DFT results

Q: What does vdW-DF-cx give for a (10-10)-oriented surface of 4H-CSi (H-terminated 10.7 Å slab)?
A: The E$_{vac}$ − E$_{CBM}$ is 2.57 eV.